DFT results

According to HSE12, the Al3PAs2(110) surface in Cmc21, #36 (11.9 Å thick film) (remark: doubtful: it includes the strain energy of another functional's geometry) has a surface energy of 0.82 J/m2.

According to PET-OMat-S (machine-learned potential), the NiCu2Zn3(10-10) surface in P-3m1, #164 (10.6 Å thick film) has a surface energy of 1.37 J/m2.

At the PBEsol level, the Ti3WNi2(101) surface in P4/mmm, #123 (11.7 Å thick film) shows a surface energy of 2.72 J/m2.

At the r2SCAN level, the Ag2ZnSiS4(110) surface in Pmn21, #31 (10.0 Å thick film) shows a surface energy of 0.25 J/m2.

According to HSE06, the (110) face of strontium pyroniobate (Sr2Nb2O7) in C2/m, #12 (11.2 Å thick film) has a surface energy of 0.51 J/m2.

At the PBEsol level, the RbLiCl2(100) surface in Cmcm, #63 (4.1 Å thick film) shows a surface energy of 0.21 J/m2.

According to optB86b-vdW, the MgLaIrGe2(100) surface in I-4m2, #119 (12.5 Å thick film) (remark: doubtful: it includes the strain energy of another functional's geometry) has a surface energy of 1.44 J/m2.

According to PBEsol, the (010) surface of CrPt5 in Cmmm (17.5 Å film) has a surface energy of 1.99 J/m2.

At the HSE06 level, the Pd8Al(001) surface in I4/mmm, #139 (7.7 Å thick film) (remark: doubtful: it includes the strain energy of another functional's geometry) shows a surface energy of 1.53 J/m2.

According to rMS-RPBEl, the CaLaCo4P4(101) surface in P4/mmm, #123 (14.2 Å thick film) (remark: doubtful: it includes the strain energy of another functional's geometry) has a surface energy of 1.17 J/m2.

At the MACE-MPA-0 (machine-learned potential) level, the CdGa2HfO6(10-10) surface in P-3m1, #164 (5.9 Å thick film) shows a surface energy of 0.42 J/m2.

At the mBEEF level, the MoNiB2(010) surface in P21/m, #11 (9.1 Å thick film) (remark: doubtful: it includes the strain energy of another functional's geometry) shows a surface energy of 3.20 J/m2.

At the PET-OMat-S (machine-learned potential) level, the (100) surface of Ni4Cu5 in I4/mmm (11.2 Å film) shows a surface energy of 2.00 J/m2.

According to PBEsol, the (100) surface of Ni2SnSb in Pmmn (11.9 Å film) has a surface energy of 1.35 J/m2.

At the HSE06 level, the RhAl6Ge2(10-10) surface in P-62m, #189 (11.6 Å thick film) (remark: doubtful: it includes the strain energy of another functional's geometry) shows a surface energy of 0.81 J/m2.

According to r2SCAN, the (100) surface of Ba2MgF6 in I4/mmm (8.0 Å film) has a surface energy of 0.58 J/m2.

At the r²SCAN+D3(BJ)-ATM level, the ScIn4N5(010) surface in Cm, #8 (5.3 Å thick film) shows a surface energy of 1.74 J/m2.

At the HSE06 level, the (100) face of cobalt phosphoselenide (CoPSe) in P21/c, #14 (16.6 Å thick film) (remark: doubtful: it includes the strain energy of another functional's geometry) shows a surface energy of 0.63 J/m2.

According to MACE-MPA-0 (machine-learned potential), the Cs2PbZn2S4(010) surface in C2/m, #12 (8.1 Å thick film) has a surface energy of 0.27 J/m2.

At the PBEsol level, the (110) surface of RbKMnF6 in F-43m (5.9 Å film) shows a surface energy of 0.15 J/m2.

According to LDA, the Pd4AuIn(100) surface in C2/m, #12 (8.4 Å thick film) (remark: doubtful: it includes the strain energy of another functional's geometry) has a surface energy of 1.96 J/m2.

According to HSEsol, the Mo4Rh5Zn(110) surface in P4/mmm, #123 (5.8 Å thick film) (remark: doubtful: it includes the strain energy of another functional's geometry) has a surface energy of 3.25 J/m2.

According to PBEsol, the Ca3VN3(001) surface in Cmcm, #63 (5.0 Å thick film) has a surface energy of 0.84 J/m2.

According to revTPSS, the LiMgBN2(100) surface in I-4m2, #119 (11.3 Å thick film) (remark: doubtful: it includes the strain energy of another functional's geometry) has a surface energy of 0.70 J/m2.

At the PBEsol level, the CrRhAs(10-10) surface in P-62m, #189 (16.6 Å thick film) (remark: not the ground state) shows a surface energy of 1.61 J/m2.

At the PBEsol level, the Ta2Co3Au2(0001) surface in R-3m, #166 (6.6 Å thick film) shows a surface energy of 1.47 J/m2.

At the HSE06 level, the TiNb3(110) surface in Fm-3m, #225 (4.6 Å thick film) (remark: doubtful: it includes the strain energy of another functional's geometry) shows a surface energy of 2.12 J/m2.

At the PET-OMat-S (machine-learned potential) level, the Pt6Ni2Al(001) surface in C2/m, #12 (7.7 Å thick film) shows a surface energy of 2.47 J/m2.

At the SevenNet-0 (machine-learned potential) level, the Ti2W(010) surface in P21/m, #11 (6.7 Å thick film) shows a surface energy of 2.43 J/m2.

According to LDA, the LaCoBN(100) surface in P4/nmm, #129 (5.5 Å thick film) (remark: doubtful: it includes the strain energy of another functional's geometry) has a surface energy of 2.19 J/m2.

According to r2SCAN, the (11-20) surface of U2PN2 in P-3m1 (7.5 Å film) (remark: doubtful: it includes the strain energy of another functional's geometry) has a surface energy of 1.48 J/m2.

According to TM, the SnSeTe(110) surface in C2/m, #12 (7.6 Å thick film) (remark: doubtful: it includes the strain energy of another functional's geometry) has a surface energy of 0.39 J/m2.